DFT results

Hf2SSe2Te (P3m1) by r2SCAN+rVV10 => density of states within about 0.2 eV of the Fermi level 0.163 states/eV per atom